Computed values

4H-SiC, N-on-C substitution complexed with a Sc-on-Si substitution, energetically preferred configuration in each charge state; hybrid DFT (HSE06) (remark: not checked against measurements); hydrostatic strain-induced shift in formation energy for charge state q = 0 at ΔV/V = -1.5%: 142 meV; hydrostatic strain-induced shift in formation energy for charge state q = 0 at ΔV/V = +1.5%: -139 meV; strain-induced shift in formation energy under -2% in-plane biaxial strain on (001), charge state q = 0: 453 meV; strain-induced shift in formation energy under +2% in-plane biaxial strain on (001), charge state q = 0: -476 meV; E_form(ε = -1%) − E_form(ε = 0), uniaxial σ ∥ [100], q = 0, lowest-energy orientation: 56 meV; E_form(ε = +1%) − E_form(ε = 0), uniaxial σ ∥ [100], q = 0, lowest-energy orientation: -112 meV
alpha-Al2O3 (R-3c), Ca on Al's site next to interstitial Cu, in its lowest form at each charge; hybrid DFT (HSE06) (remark: the supercell may bias an open shell's anisotropy; not checked against measurements); change in charged-state formation energy at EF = VBM, q = +2, hydrostatic ΔV/V = -1.5%: 611 meV; change in charged-state formation energy at EF = VBM, q = +2, hydrostatic ΔV/V = +1.5%: -598 meV; E_form(ε_biax = -2%) − E_form(ε_biax = 0), (001) plane, q = +2, EF = EV: 1177 meV; E_form(ε_biax = +2%) − E_form(ε_biax = 0), (001) plane, q = +2, EF = EV: -679 meV; strain-induced shift in formation energy for the lowest-energy defect orientation, uniaxial stress along [100], -1% strain, q = +2, EF = E_VBM: 193 meV; strain-induced shift in formation energy for the lowest-energy defect orientation, uniaxial stress along [100], +1% strain, q = +2, EF = E_VBM: -139 meV
GaAs, Se-on-As substitution complexed with a Ga vacancy, energetically preferred configuration in each charge state; hybrid DFT (HSE06); change in charged-state formation energy at EF = VBM, q = -2, hydrostatic ΔV/V = -1.5%: -96 meV; change in charged-state formation energy at EF = VBM, q = -2, hydrostatic ΔV/V = +1.5%: 78 meV; change in defect formation energy at -2% biaxial strain in the (001) plane, most favorable orientation, charge state -2, Fermi level at the VBM: -340 meV; change in defect formation energy at +2% biaxial strain in the (001) plane, most favorable orientation, charge state -2, Fermi level at the VBM: -186 meV; strain-induced shift in formation energy for the lowest-energy defect orientation, uniaxial stress along [110], -1% strain, q = -2, EF = E_VBM: -159 meV; strain-induced shift in formation energy for the lowest-energy defect orientation, uniaxial stress along [110], +1% strain, q = -2, EF = E_VBM: -43 meV
wurtzite GaN (P63mc), Mn on Ga's site next to Si on Ga's site, in its lowest form at each charge; hybrid DFT (HSE06) (remark: not checked against measurements); change in charged-state formation energy at EF = VBM, q = +1, hydrostatic ΔV/V = -1.5%: -73 meV; change in charged-state formation energy at EF = VBM, q = +1, hydrostatic ΔV/V = +1.5%: 70 meV; E_form(ε_biax = -2%) − E_form(ε_biax = 0), (001) plane, q = +1, EF = EV: -68 meV; E_form(ε_biax = +2%) − E_form(ε_biax = 0), (001) plane, q = +1, EF = EV: 139 meV; strain-induced shift in formation energy for the lowest-energy defect orientation, uniaxial stress along [100], -1% strain, q = +1, EF = E_VBM: 16 meV; strain-induced shift in formation energy for the lowest-energy defect orientation, uniaxial stress along [100], +1% strain, q = +1, EF = E_VBM: 17 meV